Calculated properties

| Compound | Space group | Functional | Atomic volume [Å3/atom] |
|---|---|---|---|
| spinel zinc indate | - | PBE+D3(BJ) | 13 |
| 3R-CaGe2 | R-3m | GGA-PBEsol | 24 |
| orthorhombic AlScB10N12 | Imm2 | PBE+D3(BJ) | 9 |
| AuCuIn8 | C222 | PET-OMat-S (machine-learned potential) | 25 |